Calculated properties

crystal & system & method & remark & mean size of the quadrupole coupling C_Q of ¹⁷O (over all) [MHz] & mean size of the quadrupole coupling C_Q of ¹⁷O (over the 49 bonded to 3 metals) [MHz] & mean size of the quadrupole coupling C_Q of ¹⁷O (over the 47 bonded to 4 metals) [MHz] \\
\hline
InGaZnO$_{4}$ in a low-density amorphous state at 5.53 g/cm³ & 96 O atoms, defect-free, quenched sample 2 & r²SCAN with semicore states & such values missed their lab check; a learned potential made the glass & 3.72 & 4.63 & 2.77 \\